[DFT-PBE] HfGeO4 (space group I41/a): shear modulus (Hill average) = 89.71 GPa, Young's modulus (Hill average) = 235.7 GPa, elastic constant C11 = 397.1 GPa, elastic constant C12 = 162.9 GPa, elastic constant C13 = 127.0 GPa